{"compound": "Li2NiO3(001) slab", "space_group": "C2/m, no. 12", "method": "HSE06, as a correction to r2SCAN+U+rVV10", "remark": "about 2.6 eV more on a face of like energy", "HSE06 ionization potential [eV]": 4.53, "depth of the HSE06 conduction band edge below the vacuum level at the most stable surface [eV]": 1.63}
{"compound": "ordered Ga0.5Al0.5N", "space_group": "P3m1, no. 156", "method": "r²SCAN", "formation energy per atom [eV per atom]": -1.1}